First-principles data

HSE06 predicts that inverse perovskite LiSrH3 in Pm-3m has a calculated band gap of 2.77 eV.